First-principles data

Crystal, Space group, System, Functional, Remark, on-site force constant of H along the softest direction [eV/Å²], on-site force constant of H along the intermediate principal axis [eV/Å²], Maximum principal value of the onsite force-constant tensor Φ_ii of the hydrogen atom [eV/Å²]
monoclinic ZrO2, P21/c, "interstitial H, charge +1", DFT (PBEsol), -, 2.0, 2.7, 37.6
wurtzite gallium mononitride, No. 186, "H incorporated on the N sublattice, neutral charge state, relaxed off-site H, interstitial-vacancy-like configuration", r2SCAN meta-GGA, -, 2.2, 2.5, 11.6
zinc-blende indium monoarsenide, -, "H incorporated on the As sublattice, q = +2, off-site relaxation to a geometry resembling H_i + neighboring vacancy", DFT (PBEsol), the host's gap nearly or wholly closes in this functional, 1.0, 1.4, 2.6
4H-carborundum, No. 186, "interstitial H, 4H host, defect charge -1", r2SCAN meta-GGA, -, 7.5, 7.5, 8.0
zinc-blende aluminum monophosphide, -, "H incorporated on the P sublattice, charge state +2, H relaxed off-center", r2SCAN meta-GGA, -, 1.8, 2.1, 2.6